Calculated properties

- cubic Ta [Im-3m, cubic], substitutional Sb on the Ta site at the 1/2⟨111⟩ 71° mixed dislocation, 1/2⟨111⟩(110) slip system, dislocation line along ⟨111⟩, one defect every 8.5 Å along the dislocation: RPBE on PBEsol geometries (remark: the same calculation in r2SCAN missed its lab check) Eb to the dislocation, positive if attractive 0.30 eV
- germanium dangling bond with two Si back-bonds and one Ge back-bond near the SiO2/Si0.5Ge0.5(001) interface, Si0.5Ge0.5 relaxed, 0.5 Å into the Si0.5Ge0.5 from interface 2, total charge +1, reaction: Ge-H + H on an anion → bare Ge + H2: HISS (remark: one path at one site in one model; the same calculation in HSE06 missed its lab check) forward activation energy 0.76 eV, reverse barrier 0.41 eV, energy of reaction (final minus initial state) 0.36 eV
- H3O⁺-assisted Si–N scission of Si(OSiH3)3-NHSiH3 (SiON cluster model) by H3PO4 in water, explicit solvation by 3 extra waters, 1 molar etchant in preassociated form, associative channel: ωB97M-V/C-PCM//B3LYP-D4 (remark: this method missed its lab check; ωB97M-V's Si-N barriers are far below those from measured etch rates) free energy of activation ΔG_act (25 °C, max. rise from reactants or any prior minimum) 37.8 kJ/mol, log10(k_Eyring/s⁻¹) per bond at 25 °C with 1 mol/L pre-associated etchant 6.2
- Ru(CO)5_ad → Ru(CO)4_ad + CO_ad on H-precovered RuAl(100) (Al-term., 16.1 H_ad/nm²), 1.61 nm² surface supercell: rev-vdW-DF2 (remark: this method missed its lab check on clean surfaces' barriers; any barrier to entering the layer is left out) ETS − E(gas-phase reactant) -1.98 eV
- monolayer CuAlP2Se6 with a CuInP2S6-type structure, nonpolar reference, at the polar phase's lattice: DFT-LDA (remark: not checked against measurements) total energy minus that of the polar form -21.69 meV per 10-atom cell
- V_O–Al complex (2 Al in place of 2 Hf adjacent to the vacancy) near the HfO2/SiO2 interface (both amorphous), z = 1.2 Å into amorphous HfO2, with z = 0 at interface 1: HSE (remark: one site in one model) spin-only total magnetic moment of the supercell, charge state 0 0.00 μ_B
- a-Al2O3 on a-InGaZn4O7, Zn atom (bonded to 4 O at 1.89 to 2.21 Å; 2.1 Å from the defect's centre; 0.3 Å into the amorphous InGaZn4O7 from the interface) at an O vacancy (charge +2; 0.1 Å into the amorphous Al2O3 from the interface) in a stack: PBEsol ΔSCF on HSE06 geometries (remark: atoms' shifts narrowly missed their lab check; one small model of the interface; includes a wider rearrangement of the stack) Zn 2p chemical shift from the average binding energy in the bulk-like region of the amorphous InGaZn4O7 in the absence of the defect 1.39 eV, initial-state (IS) core-level shift ΔEIS of Zn 2p, with the mean binding energy inside the defect-free amorphous InGaZn4O7 taken as zero 1.39 eV, core-hole screening part of the zinc 2p XPS peak shift from the mean position inside the defect-free amorphous InGaZn4O7 layer 0.00 eV
- the intermediate in the aqueous cleavage of the Si-Ge bond of SiH2(GeH3)-GeH3 (a cluster model of SiGe) by HF, 2 further explicit waters, etchant at 1 mol/L, associative path; at this point: adduct: ωB97M-V/SMD//B3LYP-D4 WBI of the Si–Ge bond to the leaving group 0.66, IAO charge on the central Si atom 0.71 e, q_IAO(leaving Ge) -0.03 e, WBI of the newly formed Si–F bond 0.38
- Hf(NEtMe)4 adsorbed on α-cristobalite SiO2(101) with 4.9 F per nm², 0.61 intact molecules per nm²: r²SCAN+rVV10 Bader charge on the adsorbate (net, positive for electron loss) 0.12 e, adsorption-induced vacuum level shift -0.95 eV
- bixbyite In2O3, Se_O, charge +1, spin 1/2, about C1 symmetry, nucleus: In with 6 O at 2.16 to 2.22 Å, 3.44 Å from the atom with the most spin: HSE (remark: this charge is never the stable one) quadrupolar coupling constant CQ of ¹¹⁵In 171 MHz, asymmetry of the EFG tensor 0.19, Voronoi atomic spin population ρ -0.004 electrons, Ns↑ − Ns↓ in the atom's PAW sphere -0.002 electrons, integrated p spin density inside the atomic PAW sphere -0.002 electrons, Nd↑ − Nd↓ in the atom's PAW sphere -0.001 electrons
- bulk solid MgO [Fm-3m], etch reaction MgO(s) + 2 HCl(g) + 2 THF(g) → MgCl2(THF)2(g) + H2O(g): HSE06-D3(BJ)//r²SCAN+rVV10 (remark: only r2SCAN+rVV10 has a lab check's verdict) overall reaction energy per atom removed -0.77 eV
- vapor-phase GeH2 insertion into a bond of SiH2Cl2 producing GeH2ClSiH2Cl: r²SCAN-D4//ωB97X-D3(BJ) (remark: the same calculation in ωB97M-V missed its lab check on activation energies) ΔH‡(298 K) relative to separated reactants on the singlet surface -15.6 kJ/mol
- h-BN [P63/mmc], Al on B's site next to Al on B's site, at the measured lattice, charge +1, spin 1/2, about C2 symmetry: HSE summed spin population Σρ(Al) 0.00 electrons, summed spin population Σρ(B) 0.01 electrons, summed spin population Σρ(N) 0.98 electrons
- Ge(111) with a full monolayer of H in on-top sites, band of the antisymmetric deformation of CH3 bonded to N (mixed with the umbrella of CH3 bonded to N; 12 modes per cell) at the reacting site after the step Ge-H* + Hf(NMe2)4 → Ge-Hf(NMe2)3* + HNMe2, 1.2 nm² supercell: r²SCAN+rVV10 (remark: the product may have lower forms) harmonic wavenumber of the lowest mode in the band 1438 cm-1, highest harmonic frequency in the band 1510 cm-1
- gaseous Pt(NH2)3F3: ωB97M-V//ωB97X-D3(BJ) (remark: spin-contaminated) singlet–triplet gap (ET − ES) 9.9 kJ/mol
- trigonal Ta2C [P-3m1, trigonal], Pt_Ta: r²SCAN (remark: not checked against measurements) solution energy of Pt relative to bulk Pt and bulk Ta 2.39 eV
- tetragonal P42/nmc HfO2 with La and Mo substituting 12.5% and 6.25% of the cations, respectively, no applied stress, one SQS realization with cell contents Hf26La4Mo2O64: r²SCAN+rVV10 (remark: not checked against measurements; the tetragonal cell is distorted, and is tetragonal only on average) calculated band gap Eg (counting any defect levels) 2.61 eV
- Co(CO)2(NO)* dissociation into Co(CO)(NO)* and CO* on the Al/Co-terminated CoAl(110) surface: harmonic transition-state theory on r²SCAN+rVV10//rev-vdW-DF2 (remark: the same calculation in rev-vdW-DF2 missed its lab check on barriers; a ligand is bound by another atom than usual; the energy of spin polarization is rev-vdW-DF2's; the slab's lower magnetic state isn't used) log10 of the reverse reaction rate per site in s⁻¹ at unit coverages and 300 °C 6.2
- unsupported (01-11) film of hexagonal (P-3m1) La2O3, 6 cation layers thick, indexing cell 3.9 × 3.9 × 6.1 Å, surface cell 2×1, HF coverage per face: 3 per 55 Å²: r²SCAN+rVV10 (remark: not checked against measurements; sensitive to the arrangement of H; the k-mesh can miss a band edge) energy from the valence band maximum to the vacuum level (average of both surfaces) 5.72 eV, mean electron affinity of the two faces 1.46 eV, calculated band gap Eg (counting any surface states) 4.25 eV
- Ga-Zn-O in the amorphous phase (Ga:Zn at. ratio 1:2), Zn atom (bonded to 4 O; 3.99 Å from the defect) at interstitial H (charge -1; as H on metal; nearest metals Zn at 1.6 Å, Zn at 1.8 Å, Ga at 3.2 Å, Ga at 3.4 Å and Zn at 3.5 Å): LAK on r²SCAN geometries (remark: such values missed their lab check; a learned potential made the glass; usually not the lowest form at this charge; includes a lasting rearrangement of the glass) nuclear quadrupole coupling constant C_Q of ⁶⁷Zn 27.9 MHz
- bare (110)-oriented W, band of the C-C stretch of CH3 bonded to C (mixed with the C-C stretch of C bonded to three C and Ru; the lower in wavenumber of 2 such; one mode per cell) at the reacting site after the step Ru(dmbd)(CO)3 → Ru(dmbd)(CO)2* + CO* (dmbd = 2,3-dimethylbutadiene), 1.1 nm² supercell: GGA-PBEsol (remark: not checked against measurements; the product may have lower forms) surface-normal component of the infrared intensity per cell 1.0 km/mol
- aqueous [Hf(C6H8N3O2)(OH)3(H2O)], capped octahedral, singlet, ligand bound by 1 amine N, 1 carboxyl O and 1 ring N, protonated at ring N; ligand, in any protonation state: L-histidinate: ωB97M-V/SMD//B3LYP-D4 with no outer waters Hf–O(carboxy) WBI 0.42, WBI(Hf–N_amine) 0.34, Hf–N(ring) WBI 0.34, lowest Hf–OH Wiberg bond index 0.75, highest WBI among the Hf–OH bonds 0.78, Wiberg bond index (WBI) of the Hf–water bond 0.28
- the aqueous equilibrium [CeF4(H2O)3]⁻ + F⁻ ⇌ [CeF5]²⁻ + 3 H2O: LC-ωPBE-D3(BJ)/SMD//B3LYP-D4 with no outer waters (remark: the same calculation in ωB97M-V/SMD missed its lab check; the method's mean absolute error on like measurements is 10.4 log units) log K for binding at 25 °C 13.0
- orthorhombic TiSi2 [Fddd, orthorhombic], Re_Si, chemical potentials bounded by the elemental phases or spontaneous vacancy formation, competing compounds not considered: optB86b-vdW on r²SCAN geometries (remark: not checked against measurements) Re impurity formation energy in the Ti-rich limit, referenced to bulk Re 0.86 eV, Re impurity formation energy in the Si-rich limit, referenced to bulk Re 1.68 eV
- surface reaction Al(CH3)2* → Al(CH3)* + CH3* on θ-phase CuAl2(101) (Al/Cu termination): RPBE//rev-vdW-DF2 (remark: this method puts whole depositions too far uphill) energy of reaction with all species adsorbed separately -0.09 eV
- O-deficient site (V_O) with added S close to the a-Al2O3/a-InGaZnO4 interface, z = 0.6 Å into amorphous Al2O3, with z = 0 at interface 1: HSE (remark: one site in one model; its depth differs with its charge; this method missed its lab check) isotropic S-33 hyperfine coupling constant of the atom with the largest spin density, charge state +5 16.7 MHz
- zincblende GaAs, N_i, charge -1, Cs symmetry, local vibrational mode: the 2nd highest of 3: HSE06 at r²SCAN's lattice harmonic frequency calculated in the 64-atom host supercell with one k-point 624 cm-1
- clean β-Si3N4(0001) surface, Cl atom (in Cl2Si; bonded to Si) of the adsorbed product of the step SiCl3* → SiCl2* + Cl* (earlier: Si2Cl6 dissociates at its bond to SiCl3; SiCl3 = trichlorosilyl), 0.67 nm⁻² coverage: r²SCAN+rVV10 (remark: the surface is metastable, as it has a lower form; the product may have lower forms) interatomic distance between bonded Cl and Si atoms 2.00 Å, height above the topmost non-hydrogen atom of the adsorbate-free surface 1.9 Å
- surface reaction Ni(CO)* ⟶ Ni* + CO* over mixed Al–Ni-terminated NiAl (110) bearing 4.3 Al(CH3) per nm² of precoverage, 0.94 nm² surface supercell: optB88-vdW//rev-vdW-DF2 (remark: this method puts whole depositions too far uphill) energy of reaction with all species adsorbed separately 0.61 eV
- In-Zn-O in the amorphous phase (In:Zn at. ratio 1:1), O atom (bonded to 3 In and 1 Zn; 2.67 Å from the defect) at an O vacancy with one H 2.0 Å away (charge -1; as H on metal; the missing O was bonded to 1 In and 3 Zn; the metals nearest to the vacant site are In at 1.6 Å, Zn at 1.9 Å, Zn at 2.1 Å, Zn at 2.6 Å and Zn at 3.3 Å): r²SCAN (remark: such values missed their lab check; a learned potential made the glass; it may ionize in a larger cell; metals trap two of the electrons, and in HSE06 such forms are almost never as stable as charge +1) oxygen-17 quadrupolar coupling C_Q -2.85 MHz, asymmetry ηQ of the quadrupole coupling tensor 0.76
- gaseous AsF3, name: arsenic trifluoride: binary-encounter-Bethe (BEB) theory on G0W0 levels//ωB97X-D3(BJ) (remark: not checked against measurements) electron-impact TICS at 200 eV 5.80 Å², electron-impact TICS at 500 eV 3.78 Å², electron-impact TICS at 1000 eV 2.39 Å²
- rutile GeO2 [P42/mnm, tetragonal], Ir_Ge, net spin moment: 2 μB for charge +1, 1 μB for charge 0: HISS (remark: such values missed their lab check) vertical emission energy for radiative electron capture at charge state +1 2.43 eV, vertical defect-to-conduction-band transition energy, initial charge 0 4.02 eV, Eem for hole capture at q = 0 (vertical, if radiative) 1.01 eV, vertical photoionisation energy for hole release from charge state +1 2.61 eV